Relaxed structures from a DFT study of S on Te's site at the perfect screw dislocation in ZnTe (F-43m)

They can include metastable forms and reference structures, such as a clean host or a free molecule. Learned potentials proposed many of the starting structures, and made any amorphous part.

The defect in the dipole's cell (STe287Zn288, charge +2), relaxed in r2SCAN:
576
Lattice="22.9788 -21.1906 2.1604 22.2197 21.1906 -2.162 0 0 17.2967" pbc="T T T"
Zn 32.457 11.051 -1.065
Te 14.897 10.082 -0.807
Te 29.941 10.21 -0.843
Zn 14.913 7.426 -0.725
Zn 17.39 10.986 -0.667
Zn 27.397 14.6 -0.679
Te 19.931 6.591 -0.56
Te 27.442 6.681 -0.636
Te 22.413 10.151 -0.597
Zn 24.903 11.059 -0.644
Te 17.372 13.645 -0.639
Te 24.899 13.705 -0.574
Zn 22.415 7.505 -0.544
Zn 19.874 14.524 -0.536
Zn 19.952 3.942 -0.386
Te 19.84 17.172 -0.359
Zn 22.325 18.091 -0.353
Te 22.2 20.732 -0.066
Zn 17.649 0.38 0.047
Zn 25.072 0.484 -0.005
Te 15.208 -0.553 0.14
Zn 22.712 -3.099 0.336
Te 6.111 3.154 0.34
Zn 38.808 3.887 0.436
Te 27.757 -3.939 0.456
Zn 15.233 -3.168 0.548
Zn 30.265 -3.119 0.588
Te 36.341 2.876 0.594
Zn 8.563 4.096 0.646
Te 8.602 6.72 0.774
Te 32.826 -7.515 0.909
Zn 12.752 -6.666 0.944
Zn 33.738 7.508 0.929
Te 12.745 -4.038 0.955
Zn 11.135 7.485 1.146
Te 11.121 10.142 1.056
Te 33.727 10.146 1.053
Te 10.231 -7.495 1.227
Zn 35.348 -6.739 1.25
Te 35.357 -4.093 1.293
Zn 31.143 4.104 1.331
Te 31.209 6.715 1.258
Zn 13.628 10.986 1.317
Te 13.692 2.946 1.415
Zn 28.671 11.093 1.35
Te 28.674 13.736 1.449
Zn 7.663 -3.086 1.541
Te 16.17 6.534 1.468
Zn 26.168 7.555 1.534
Te 18.651 10.111 1.507
Te 26.176 10.197 1.503
Zn 16.115 14.501 1.526
Zn 16.177 3.87 1.642
Te 23.688 6.64 1.624
Zn 18.657 7.454 1.579
Zn 21.146 11.009 1.565
Te 21.136 13.659 1.617
Zn 23.628 14.566 1.606
Te 5.149 -3.94 1.666
Zn 37.854 -3.188 1.653
Te 28.71 3.154 1.686
Te 21.235 3.068 1.808
Zn 23.701 3.998 1.789
Te 23.594 17.215 1.777
Te 37.836 -0.555 1.959
Te 7.414 -0.417 1.977
Zn 40.292 0.386 2.119
Zn 2.451 0.47 2.087
Zn 28.76 0.545 2.139
Te 18.909 -0.507 2.231
Te 26.334 -0.425 2.188
Zn 13.819 0.314 2.202
Zn 21.355 0.433 2.162
Te 21.629 -18.126 2.443
Zn 24.106 -17.198 2.438
Zn 9.679 0.691 2.447
Te 23.986 -3.977 2.524
Zn 18.971 -3.147 2.528
Te 40.098 3.015 2.545
Zn 4.848 4.039 2.515
Te 24.074 -14.557 2.623
Zn 26.463 -3.068 2.572
Zn 19.057 -13.741 2.683
Zn 26.559 -13.645 2.695
Zn 21.535 -10.184 2.714
Te 21.527 -7.536 2.688
Zn 24.013 -6.627 2.684
Te 16.498 -4.06 2.701
Te 16.559 -14.655 2.8
Te 19.043 -11.095 2.779
Te 26.554 -10.998 2.756
Te 29.046 -7.457 2.829
Zn 16.513 -6.696 2.81
Te 31.562 -3.943 2.833
Te 9.872 3.252 2.837
Zn 29.048 -10.109 2.899
Te 34.207 -0.519 2.941
Zn 35.047 3.938 2.889
Zn 14.024 -10.198 2.997
Zn 31.553 -6.61 3.019
Te 35.012 6.578 3.023
Te 14.013 -7.563 3.071
Zn 11.504 -3.091 3.15
Zn 32.457 11.054 3.263
Zn 8.968 -6.579 3.44
Zn 34.052 -3.103 3.372
Te 11.645 -0.501 3.426
Te 12.4 6.578 3.361
Te 36.588 -7.544 3.47
Te 32.466 3.274 3.453
Zn 12.446 3.922 3.468
Zn 29.924 7.586 3.458
Te 14.897 10.091 3.493
Te 29.94 10.218 3.484
Te 8.974 -3.923 3.626
Zn 14.912 7.433 3.589
Zn 27.398 14.598 3.645
Te 27.44 6.687 3.688
Te 22.415 10.15 3.726
Zn 17.394 10.979 3.658
Zn 24.906 11.057 3.68
Te 17.38 13.633 3.689
Te 24.899 13.704 3.747
Zn 32.19 0.737 3.768
Zn 27.423 4.056 3.839
Te 19.933 6.592 3.762
Zn 22.418 7.502 3.78
Zn 19.875 14.527 3.784
Te 39.05 -4.039 3.851
Zn 3.865 -3.072 3.872
Te 17.486 3.005 3.862
Zn 19.955 3.942 3.938
Te 19.836 17.175 3.947
Zn 41.543 -3.139 3.971
Te 24.97 3.115 3.97
Zn 22.323 18.088 3.964
Te 3.713 -0.427 4.206
Zn 36.396 0.372 4.157
Zn 6.156 0.537 4.195
Te 41.439 -0.501 4.3
Zn 43.92 0.426 4.295
Zn 25.052 0.482 4.304
Te 22.21 20.73 4.254
Te 22.609 -0.461 4.352
Te 29.995 -0.416 4.371
Zn 17.653 0.378 4.372
Te 15.211 -0.553 4.464
Te 25.358 -18.083 4.579
Zn 20.359 -17.242 4.635
Te 20.236 -4.024 4.703
Zn 22.708 -3.102 4.657
Te 6.111 3.154 4.663
Te 20.323 -14.602 4.823
Zn 22.813 -13.688 4.796
Zn 20.262 -6.668 4.847
Te 27.744 -3.938 4.785
Zn 38.811 3.904 4.753
Te 27.822 -14.511 4.859
Te 22.8 -11.043 4.873
Zn 25.29 -10.137 4.909
Te 25.282 -7.487 4.864
Zn 15.235 -3.168 4.872
Zn 30.239 -3.082 4.899
Te 36.309 2.969 4.93
Zn 15.308 -13.739 4.995
Zn 17.784 -10.215 4.957
Te 17.775 -7.574 4.96
Zn 27.773 -6.596 4.962
Zn 8.563 4.097 4.968
Zn 30.308 -13.611 5.07
Te 15.282 -11.099 5.124
Te 30.316 -10.968 5.088
Te 8.603 6.722 5.096
Te 32.822 -7.484 5.233
Zn 32.834 -10.147 5.334
Zn 12.753 -6.665 5.269
Te 12.746 -4.037 5.28
Zn 33.742 7.5 5.251
Te 11.123 10.146 5.375
Te 33.729 10.142 5.377
Zn 11.135 7.488 5.467
Te 10.232 -7.492 5.553
Zn 35.307 -6.597 5.583
Zn 31.123 4.125 5.641
Te 31.206 6.733 5.593
Zn 13.633 10.989 5.614
Te 35.26 -3.919 5.654
Te 13.693 2.945 5.738
Zn 28.673 11.092 5.68
Te 16.171 6.533 5.782
Te 18.654 10.108 5.833
Te 26.177 10.197 5.829
Te 28.675 13.736 5.775
Zn 16.119 14.518 5.839
Zn 7.664 -3.087 5.865
Zn 18.659 7.452 5.903
Zn 26.171 7.555 5.862
Zn 21.148 11.008 5.887
Te 21.139 13.659 5.936
Zn 23.631 14.566 5.928
Te 5.149 -3.941 5.988
Zn 37.778 -3.131 6.007
Te 28.692 3.18 6.013
Zn 16.178 3.868 5.962
Te 23.69 6.639 5.95
Te 21.238 3.068 6.134
Zn 23.705 3.997 6.118
Te 23.595 17.214 6.095
Te 7.411 -0.418 6.299
Te 37.596 -0.498 6.387
Zn 2.458 0.471 6.407
Zn 28.69 0.573 6.437
Te 26.286 -0.424 6.509
Zn 13.82 0.312 6.526
Zn 21.36 0.433 6.49
Zn 40.113 0.395 6.468
Te 18.912 -0.507 6.557
Te 21.618 -18.127 6.765
Zn 24.098 -17.201 6.762
Zn 9.677 0.689 6.769
Zn 4.847 4.039 6.837
Te 24.073 -14.558 6.946
Te 23.977 -3.978 6.85
Zn 18.971 -3.147 6.853
Zn 26.45 -3.063 6.896
Te 40.078 3.028 6.872
Zn 19.057 -13.732 7.007
Zn 26.559 -13.644 7.019
Zn 21.535 -10.181 7.039
Te 21.525 -7.534 7.013
Zn 24.011 -6.627 7.009
Te 16.498 -4.061 7.025
Te 16.558 -14.64 7.12
Te 19.043 -11.089 7.104
Te 26.557 -10.996 7.08
Zn 16.513 -6.697 7.133
Zn 29.051 -10.102 7.224
Te 29.053 -7.448 7.157
Te 31.565 -3.915 7.161
Te 9.871 3.249 7.159
Zn 35.074 3.944 7.206
Zn 14.024 -10.2 7.32
Zn 31.559 -6.589 7.348
Te 14.014 -7.564 7.395
Te 35.016 6.582 7.356
Zn 11.505 -3.091 7.475
Zn 32.463 11.046 7.591
Te 36.6 -7.542 7.742
Te 11.644 -0.501 7.749
Te 32.494 3.244 7.718
Te 12.4 6.576 7.681
Zn 8.969 -6.581 7.766
Zn 12.445 3.92 7.79
Zn 29.929 7.588 7.795
Te 14.901 10.082 7.797
Te 29.942 10.219 7.816
Zn 34.034 -3.084 7.869
Zn 14.914 7.427 7.903
Te 8.975 -3.925 7.95
Te 27.443 6.693 8.022
Te 22.415 10.15 8.049
Zn 17.392 10.986 7.978
Zn 24.906 11.057 8.004
Te 17.38 13.645 8.008
Zn 27.398 14.598 7.97
Te 19.933 6.589 8.085
Zn 22.418 7.502 8.104
Te 24.9 13.704 8.07
Zn 19.879 14.528 8.102
Te 39.065 -4.018 8.153
Zn 3.865 -3.072 8.193
Te 17.485 3.005 8.185
Zn 27.428 4.063 8.18
Zn 41.56 -3.129 8.282
Zn 32.213 0.773 8.296
Te 24.976 3.119 8.305
Zn 19.955 3.94 8.263
Te 19.848 17.177 8.258
Zn 22.332 18.093 8.283
Te 3.712 -0.428 8.53
Zn 6.155 0.535 8.518
Te 41.435 -0.488 8.578
Te 29.947 -0.394 8.628
Zn 43.92 0.433 8.598
Zn 25.054 0.486 8.646
Te 22.198 20.734 8.571
Te 22.611 -0.457 8.687
Zn 17.654 0.378 8.696
Zn 36.435 0.361 8.716
Te 15.212 -0.555 8.789
Te 25.358 -18.083 8.901
Zn 20.353 -17.246 8.956
Te 20.235 -4.021 9.03
Zn 22.706 -3.099 8.985
Te 6.109 3.151 8.986
Te 20.32 -14.603 9.146
Zn 22.811 -13.689 9.119
Te 27.738 -3.935 9.112
Te 34.079 -0.714 9.09
Zn 38.832 3.921 9.089
Te 27.821 -14.512 9.182
Te 22.801 -11.043 9.197
Zn 25.291 -10.136 9.232
Te 25.285 -7.485 9.188
Zn 20.262 -6.665 9.172
Zn 15.235 -3.17 9.196
Zn 30.217 -3.044 9.191
Zn 15.311 -13.735 9.321
Zn 17.785 -10.211 9.282
Te 17.775 -7.57 9.285
Zn 27.776 -6.594 9.287
Te 36.337 2.985 9.268
Zn 8.561 4.091 9.292
Zn 30.308 -13.615 9.394
Te 15.284 -11.095 9.449
Te 30.317 -10.973 9.411
Te 8.601 6.715 9.419
Te 32.84 -7.499 9.555
Zn 12.754 -6.667 9.593
Te 12.746 -4.039 9.604
Zn 33.758 7.486 9.587
Zn 32.834 -10.159 9.656
Te 11.127 10.129 9.697
Te 33.733 10.13 9.708
Zn 11.134 7.474 9.791
Te 10.233 -7.498 9.879
Zn 35.371 -6.749 9.921
Zn 31.168 4.085 9.941
Te 31.223 6.701 9.915
Zn 13.655 10.915 9.95
Te 35.397 -4.11 10.011
Zn 28.671 11.095 10.007
Te 13.692 2.944 10.061
Te 16.168 6.533 10.104
Te 28.673 13.738 10.102
Zn 7.665 -3.088 10.188
Zn 18.656 7.449 10.224
Zn 26.168 7.559 10.191
Te 18.652 10.105 10.15
Te 26.174 10.2 10.156
Zn 21.146 11.009 10.209
Zn 16.14 14.499 10.184
Te 5.149 -3.941 10.31
Te 28.723 3.174 10.343
Zn 16.176 3.869 10.284
Te 23.688 6.642 10.277
Te 21.14 13.66 10.257
Zn 23.632 14.566 10.25
Zn 37.864 -3.173 10.364
Zn 23.704 4.001 10.446
Te 23.599 17.215 10.416
Te 21.238 3.07 10.462
Te 7.415 -0.419 10.62
Zn 2.45 0.472 10.728
Te 37.799 -0.527 10.819
Te 26.316 -0.417 10.849
Zn 13.82 0.311 10.849
Zn 21.359 0.435 10.822
Zn 40.267 0.401 10.809
Zn 28.73 0.564 10.755
Te 18.911 -0.504 10.885
Te 21.621 -18.122 11.084
Zn 24.101 -17.198 11.083
Zn 9.68 0.687 11.09
Te 23.98 -3.974 11.176
Zn 18.97 -3.145 11.179
Zn 26.451 -3.058 11.223
Te 40.11 3.034 11.199
Zn 4.846 4.038 11.161
Te 24.075 -14.555 11.269
Zn 19.065 -13.725 11.332
Zn 26.561 -13.642 11.342
Te 21.527 -7.53 11.337
Zn 24.013 -6.624 11.332
Te 16.566 -14.628 11.449
Te 19.047 -11.083 11.428
Te 26.561 -10.994 11.403
Zn 21.539 -10.177 11.362
Te 16.498 -4.06 11.351
Zn 29.056 -10.102 11.548
Te 29.065 -7.446 11.478
Zn 16.513 -6.696 11.459
Te 31.597 -3.915 11.476
Te 9.87 3.247 11.483
Zn 35.137 3.905 11.538
Zn 14.025 -10.202 11.645
Te 14.013 -7.565 11.72
Zn 31.577 -6.597 11.664
Te 35.032 6.553 11.694
Zn 11.504 -3.093 11.798
Zn 32.461 11.047 11.911
Te 12.4 6.569 12.008
Te 36.648 -7.632 12.085
Zn 8.968 -6.58 12.09
Te 11.645 -0.503 12.073
Te 32.541 3.236 12.057
Zn 12.444 3.915 12.115
Zn 29.933 7.573 12.107
Te 14.907 10.059 12.147
Te 29.944 10.207 12.135
Zn 34.116 -3.382 12.182
Zn 14.917 7.409 12.239
Te 8.973 -3.924 12.275
Te 27.445 6.687 12.344
Zn 17.399 10.961 12.306
Zn 24.901 11.061 12.33
Te 17.4 13.617 12.336
Zn 27.394 14.601 12.295
Te 19.928 6.593 12.411
Zn 22.412 7.506 12.429
Te 22.41 10.154 12.375
Te 24.896 13.708 12.397
Zn 19.892 14.521 12.431
Te 39.112 -4.026 12.52
Zn 3.869 -3.071 12.516
Te 17.481 3.009 12.511
Zn 27.44 4.056 12.502
Zn 41.602 -3.141 12.605
Te 24.983 3.12 12.628
Zn 19.951 3.944 12.587
Te 19.864 17.168 12.595
Zn 22.346 18.085 12.612
Zn 32.256 0.783 12.658
Te 3.719 -0.426 12.845
Zn 6.161 0.536 12.837
Te 41.481 -0.507 12.942
Zn 43.952 0.434 12.944
Te 22.241 20.728 12.895
Te 22.621 -0.455 13.014
Te 30.027 -0.424 12.973
Zn 17.651 0.382 13.022
Zn 25.067 0.489 12.977
Te 15.21 -0.553 13.114
Te 25.356 -18.083 13.224
Te 34.336 -0.696 13.242
Zn 36.847 0.37 13.155
Zn 20.374 -17.234 13.281
Zn 22.709 -3.097 13.312
Te 6.11 3.152 13.309
Zn 22.82 -13.683 13.442
Te 20.238 -4.019 13.355
Te 27.753 -3.935 13.429
Zn 38.87 3.935 13.42
Te 20.33 -14.594 13.47
Te 27.82 -14.513 13.506
Te 22.804 -11.038 13.52
Te 25.287 -7.483 13.51
Zn 20.263 -6.664 13.496
Zn 15.234 -3.169 13.521
Zn 30.25 -3.102 13.537
Zn 15.316 -13.734 13.65
Zn 17.788 -10.211 13.608
Zn 25.294 -10.134 13.555
Te 17.776 -7.57 13.61
Zn 27.779 -6.597 13.605
Te 36.391 2.961 13.628
Zn 8.562 4.091 13.616
Zn 30.308 -13.618 13.717
Te 30.32 -10.975 13.734
Te 8.601 6.715 13.744
Te 15.285 -11.095 13.776
Te 32.853 -7.508 13.877
Zn 12.753 -6.667 13.918
Te 12.746 -4.039 13.929
Zn 33.755 7.492 13.9
Zn 32.841 -10.171 13.977
Te 11.125 10.129 14.026
Te 33.731 10.134 14.027
Zn 11.134 7.475 14.116
Te 10.232 -7.498 14.202
Zn 35.402 -6.829 14.235
Te 31.224 6.698 14.234
Te 35.503 -4.179 14.301
Zn 31.174 4.086 14.286
Zn 13.65 10.918 14.288
Zn 28.671 11.092 14.324
Te 13.69 2.945 14.388
Te 16.167 6.533 14.443
Te 28.673 13.736 14.422
Zn 7.661 -3.085 14.513
Zn 26.166 7.558 14.51
Te 18.652 10.104 14.486
Te 26.174 10.198 14.477
Zn 21.145 11.009 14.539
Zn 16.133 14.504 14.471
Te 5.146 -3.938 14.638
Zn 16.175 3.869 14.614
Te 23.686 6.642 14.598
Zn 18.656 7.448 14.554
Te 21.138 13.659 14.593
Zn 23.629 14.567 14.581
Zn 37.923 -2.976 14.671
Te 28.733 3.154 14.664
Te 21.236 3.07 14.783
Zn 23.702 4.001 14.766
Te 23.595 17.215 14.754
Te 7.409 -0.417 14.947
S 37.932 -0.552 15.024
Zn 40.154 0.325 15.114
Zn 21.359 0.436 15.143
Zn 2.482 0.474 15.052
Zn 28.769 0.543 15.102
Te 18.911 -0.504 15.207
Te 26.344 -0.422 15.17
Zn 13.817 0.313 15.174
Te 21.627 -18.124 15.413
Zn 24.105 -17.199 15.412
Zn 9.674 0.69 15.419
Te 23.989 -3.972 15.498
Zn 18.97 -3.144 15.503
Zn 26.466 -3.065 15.547
Te 40.085 2.973 15.528
Zn 4.851 4.039 15.486
Te 24.073 -14.557 15.595
Zn 19.076 -13.723 15.659
Zn 26.558 -13.647 15.667
Te 26.554 -11.001 15.727
Zn 21.542 -10.176 15.687
Te 21.531 -7.53 15.661
Zn 24.016 -6.623 15.656
Te 16.498 -4.06 15.675
Te 16.577 -14.622 15.777
Te 19.05 -11.082 15.754
Te 29.047 -7.467 15.799
Zn 16.513 -6.696 15.783
Te 31.564 -3.977 15.794
Te 9.87 3.25 15.81
Zn 29.048 -10.118 15.871
Zn 35.122 3.951 15.882
Zn 14.025 -10.201 15.97
Te 14.013 -7.565 16.044
Zn 31.559 -6.649 15.988
Te 35.022 6.581 16.012
Zn 11.502 -3.092 16.122
Te 34.333 -0.723 16.115
Te 12.399 6.576 16.335
Te 36.636 -7.626 16.438
Zn 8.967 -6.579 16.412
Zn 34.098 -3.43 16.356
Te 11.641 -0.502 16.397
Te 32.525 3.245 16.416
Zn 12.444 3.92 16.441
Zn 29.925 7.578 16.425
Te 8.972 -3.924 16.599
Te 39.107 -4.02 16.784
Zn 3.865 -3.07 16.846
Zn 32.242 0.732 16.754
Te 17.482 3.006 16.836
Zn 27.435 4.049 16.815
Zn 41.604 -3.143 16.94
Te 24.978 3.115 16.944
Zn 36.811 0.309 16.992
Te 41.499 -0.506 17.215
Te 3.716 -0.426 17.184
Zn 43.967 0.434 17.237
Zn 6.158 0.537 17.17
Te 22.624 -0.457 17.33
Te 30.055 -0.441 17.331
Te 25.363 -18.082 17.55
Zn 20.356 -17.271 17.61
Te 20.24 -4.02 17.677
Te 20.317 -14.623 17.797
Te 27.821 -14.513 17.831
Zn 22.807 -13.698 17.769
Te 22.798 -11.049 17.845
Te 25.283 -7.489 17.834
Zn 20.264 -6.665 17.82
Zn 17.788 -10.21 17.932
Zn 25.288 -10.141 17.881
Te 17.777 -7.57 17.934
Zn 27.775 -6.6 17.931
Zn 15.318 -13.732 17.978
Zn 30.308 -13.619 18.042
Te 15.285 -11.094 18.1
Te 30.313 -10.979 18.06
Zn 32.832 -10.172 18.305
